Calculated properties

[r²SCAN] Ba2GeZn (P21/m, monoclinic): absorption of a small sphere in water (400 to 700 nm) = 19 μm²/μm³, absorption of a small sphere in water (700 to 1350 nm) = 5.6 μm²/μm³
[r²SCAN] BiGe2Pd7 (I4/mmm, tetragonal): formation energy = -0.4 eV per atom
[r2SCAN+rVV10] AsK3Nb2Se11 (Cc, monoclinic): formation energy = -0.9 eV per atom
[r2SCAN+rVV10] C22H18 (P-1, triclinic): formation energy = 0.1 eV per atom
[r2SCAN shifted to the HSE06 gap] Cu2LaO2S2Y (P4mm, tetragonal): refractive index at long wavelengths = 2.50, electronic permittivity = 6.25, refractive index at 589 nm = 2.65, birefringence at long wavelengths = 0.114, birefringence at 589 nm = 0.162, onset of direct absorption at 1 per μm = 2.73 eV
[r²SCAN] La5Mg (P-62m, hexagonal): resistivity times mean free path along worst axis = 19.3 ×10⁻¹⁶ Ω m²
[r²SCAN] GaInTiZn (Pmmm, orthorhombic): mean interband ε2 from 800 to 2500 nm = 15
[r2SCAN shifted to the HSE06 gap] CdF4Pb (P4/mmm, tetragonal): refractive index at 589 nm (across c) = 1.76, refractive index at 589 nm (along c) = 1.77
[r²SCAN] MgPdTiZn (F-43m, cubic): unscreened plasma energy of free electrons = 3.49 eV, lowest plasmon = 13.17 eV, plasmonic quality −ε1/ε2 at 633 nm = 0.14, sunlight absorbed by an opaque piece = 43 %, daylight through a 10 nm film = 33 %, mean interband ε2 from 800 to 2500 nm = 45
[r²SCAN] LaMgIr2Ge2 (P-3m1): permittivity at 633 nm (ε1) = 0.65, permittivity at 633 nm (ε2) = 18
[r²SCAN] Cu2MnAlSe4 (I-42m) (remark: metallic, and in good metals electrons carry most of the heat): bulk over shear modulus = 3.51, longitudinal sound speed = 4.28 km/s, transverse sound speed = 1.94 km/s, mean sound speed = 2.19 km/s, Debye temperature = 233 K, minimum lattice thermal conductivity = 0.58 W/(m K)
[r2SCAN+rVV10] Cl4GdK (P-1, triclinic): volume = 27 Å³ per atom